Simulation summary

compound, symmetry, case, theory, result
rhombohedral magnesium cyanamide, R-3m, "arsenic substitutional on carbon (As(C)), 1 in 8", BEEF-vdW, net spin moment of the cell 0.999 μB; largest spin moment on one atom 0.225 μB
hexagonal LiBaSb, P63/mmc, "neutral vacancy on the lithium sublattice (V(Li)), 24-atom cell, from the pure elements", DFT (PBEsol), formation energy 1.52 eV